Computed values

| Formula | Space group | System | Method | Result | observed |
|---|---|---|---|---|---|
| TiLiO₂ | #141 | - | PBEsol, quasi-harmonic to first order | thermal expansion along c at 300 K by PBEsol 17.4 10⁻⁶/K | - |
| MgYLuS₄ | #74 | - | r2SCAN | bulk modulus 68 GPa | - |
| Cu₂ZrHf | #1 | - | r2SCAN | calculated band gap 0.00 eV | - |
| potassium ferrate(VI) | #62 | - | r2SCAN+U | formation energy -1.40 eV/atom | formation enthalpy -1027 kJ/mol, or -1.521 eV/atom |
| Zn4GaAl7 | P3m1 | - | r2SCAN | density 4.61 g/cm³; energy above competing phases 38 meV/atom; cohesive energy 2.79 eV/atom; states at Fermi level 0.33 per eV per atom | - |
| Al₃AgSr | #107 | - | r2SCAN | bulk modulus 64 GPa | - |
| HfO2 | Pbca | - | r2SCAN | density 8.93 g/cm³; energy above competing phases 44 meV/atom; cohesive energy 7.77 eV/atom | HfO2 (phase not stated): density 10.2 g/cm³, cohesive energy 7.815 eV per atom (heats of formation) |
| chalcopyrite SnMgSb₂ | - | - | r2SCAN | formation energy -0.22 eV/atom | - |
| BeZnTeSe | #160 | - | HSE06 | calculated band gap 2.47 eV | - |
| Ag4CdP12 | P21/c | - | r2SCAN, from the elastic constants | longitudinal sound speed of a polycrystal 4.85 km/s; shear sound speed of a polycrystal 2.53 km/s; Debye temperature from the elastic constants 307 K | - |
| Ta₄MgO₁₁ | #5 | - | r2SCAN | volume 11.7 Å³/atom | - |
| BiSrLi | #62 | - | optB88-vdW | volume 28.7 Å³/atom | - |
| TiHfPb₂O₆ | #7 | - | r2SCAN with the gap of HSE06, with independent particles | film's extinction coefficient k at 532 nm 0.00; film's refractive index n at 532 nm 2.46 | - |
| zirconium dioxide | #61 | - | r2SCAN | bulk modulus 181 GPa | bulk modulus 220 GPa (high-pressure orthorhombic-I, powder, isothermal, zero-pressure value from 10-25 GPa data, derivative assumed 5, static compression) |
| K2MoO2F4 | Cm | - | DD-r2SCANH with spin-orbit coupling | calculated band gap 7.61 eV | - |
| Sc5As3Te2 | R-3m | - | r2SCAN | bulk modulus 82 GPa | - |
| Sc₄MgLi₂Ge₂Si₆O₂₄ | #2 | temperature: 300 | HSE06 | mean lattice thermal conductivity with one isotope of each element at 300 K by the Boltzmann equation in HSE06 3.72 W/(m K); share of the heat-carrying phonons' scattering that is by four-phonon collisions at 300 K by the Boltzmann equation in HSE06 14.3 %; free path beyond which half of the heat is carried at 300 K by the Boltzmann equation in HSE06 17.3 nm | - |
| TiC₄ | #166 | - | linear response in r2SCAN | electron-phonon coupling λ 0.39 | - |
| ZnBaSbP | #129 | - | r2SCAN | ratio of the second-greatest to the greatest of the three principal plasma energies 1; share of sunlight that a flat surface absorbs 53 %; plasmonic quality −ε1/ε2 at 1064 nm 1.57; reflectance at 1064 nm 65 %; contrast of the reflectance between polarisations at 1064 nm 59 points | - |
| MgBeGeSiN4 | Pc | - | DD-r2SCANH with spin-orbit coupling | excess of the least direct gap over the band gap by DD-r2SCANH 0.05 eV | - |
| AuTlS | #51 | start: HSE06 | G0W0 from HSE06 with spin-orbit coupling | calculated band gap 0.75 eV | - |
| Tc₂VSi | #123 | spin-orbit: if heavy | isotropic Eliashberg theory in r2SCAN | superconducting temperature by isotropic Eliashberg theory in r2SCAN, with any correction for spin-orbit coupling 1.5 K | - |
| PdNi₅S₄ (100) surface | #5 | no spin | r2SCAN | surface energy 0.80 J/m2 | - |
| scandium zirconate (10-1) surface | #2 | - | r2SCAN | surface energy 1.16 J/m2 | - |